DFT results

r²SCAN-D4//ωB97X-D3(BJ) run on the gas-phase dissociative ionization e⁻ + Zr(SiH3)Cl3 → Zr(SiH3)Cl2⁺ (rearranged) + Cl + 2 e⁻ (remark: not checked against measurements) finished: thermochemical threshold at 0 K = 12.20 eV